Calculated properties

orthorhombic NiV2S5 [No. 63] by r2SCAN+rVV10 → orbital-resolved DOS at EF for Ni 3d (eV⁻¹ per Ni atom) 0.14, orbital-resolved DOS at EF for V 3d (eV⁻¹ per V atom) 0.30, orbital-resolved DOS at EF for S 3p (eV⁻¹ per S atom) 0.081
hexagonal chromium(III) phosphide (CrP) [No. 187] by r2SCAN → orbital-resolved DOS at EF for Cr 3d (eV⁻¹ per Cr atom) 0.83, orbital-resolved DOS at EF for P 3p (eV⁻¹ per P atom) 0.078
monoclinic Ta3MoS8 [No. 8] by r2SCAN+rVV10 → orbital-resolved DOS at EF for Ta 5d (eV⁻¹ per Ta atom) 0.43, orbital-resolved DOS at EF for Mo 4d (eV⁻¹ per Mo atom) 0.75, orbital-resolved DOS at EF for S 3p (eV⁻¹ per S atom) 0.074
CaY2MgO [P4/mmm] by r2SCAN → orbital-resolved DOS at EF for Ca 3d (eV⁻¹ per Ca atom) 0.75, orbital-resolved DOS at EF for Y 4d (eV⁻¹ per Y atom) 1.33, orbital-resolved DOS at EF for O 2p (eV⁻¹ per O atom) 0.015
FeNiPt2 [I4/mmm] by r2SCAN → orbital-resolved DOS at EF for Fe 3d (eV⁻¹ per Fe atom) 0.54, orbital-resolved DOS at EF for Ni 3d (eV⁻¹ per Ni atom) 1.69, orbital-resolved DOS at EF for Pt 5d (eV⁻¹ per Pt atom) 0.40
cubic YbNi4Tl [No. 216] by r2SCAN → orbital-resolved DOS at EF for Yb 5d (eV⁻¹ per Yb atom) 0.14, orbital-resolved DOS at EF for Yb 4f (eV⁻¹ per Yb atom) 1.55, orbital-resolved DOS at EF for Ni 3d (eV⁻¹ per Ni atom) 0.65, orbital-resolved DOS at EF for Tl 6s (eV⁻¹ per Tl atom) 0.047, orbital-resolved DOS at EF for Tl 6p (eV⁻¹ per Tl atom) 0.18
trigonal ZrRh3Ga2 [No. 164] by r2SCAN → orbital-resolved DOS at EF for Zr 4d (eV⁻¹ per Zr atom) 0.58, orbital-resolved DOS at EF for Rh 4d (eV⁻¹ per Rh atom) 0.72, orbital-resolved DOS at EF for Ga 4s (eV⁻¹ per Ga atom) 0.015, orbital-resolved DOS at EF for Ga 4p (eV⁻¹ per Ga atom) 0.34
tetragonal SrLaZn2 [No. 123] by r2SCAN → orbital-resolved DOS at EF for Sr 4d (eV⁻¹ per Sr atom) 0.61, orbital-resolved DOS at EF for La 5d (eV⁻¹ per La atom) 1.02, orbital-resolved DOS at EF for La 4f (eV⁻¹ per La atom) 0.15, orbital-resolved DOS at EF for Zn 3d (eV⁻¹ per Zn atom) 0.008
orthorhombic La2RuSi3 [No. 69] by r2SCAN → orbital-resolved DOS at EF for La 5d (eV⁻¹ per La atom) 0.64, orbital-resolved DOS at EF for La 4f (eV⁻¹ per La atom) 0.094, orbital-resolved DOS at EF for Ru 4d (eV⁻¹ per Ru atom) 1.17, orbital-resolved DOS at EF for Si 3p (eV⁻¹ per Si atom) 0.43
Zr4MoAu3 [P4/mmm] by r2SCAN → orbital-resolved DOS at EF for Zr 4d (eV⁻¹ per Zr atom) 1.03, orbital-resolved DOS at EF for Mo 4d (eV⁻¹ per Mo atom) 0.96, orbital-resolved DOS at EF for Au 5d (eV⁻¹ per Au atom) 0.15
tetragonal FeNi5Pd2 [No. 139] by r2SCAN → orbital-resolved DOS at EF for Fe 3d (eV⁻¹ per Fe atom) 0.15, orbital-resolved DOS at EF for Ni 3d (eV⁻¹ per Ni atom) 0.63, orbital-resolved DOS at EF for Pd 4d (eV⁻¹ per Pd atom) 0.44
monoclinic La6SbSe5 [No. 12] by r2SCAN+rVV10 → orbital-resolved DOS at EF for La 5d (eV⁻¹ per La atom) 0.75, orbital-resolved DOS at EF for La 4f (eV⁻¹ per La atom) 0.18, orbital-resolved DOS at EF for Sb 5s (eV⁻¹ per Sb atom) 0.002, orbital-resolved DOS at EF for Sb 5p (eV⁻¹ per Sb atom) 0.12, orbital-resolved DOS at EF for Se 4p (eV⁻¹ per Se atom) 0.057